Task: estimate the SCAN result for AuInZr (F-43m).
Answer: computed band gap 0.74 eV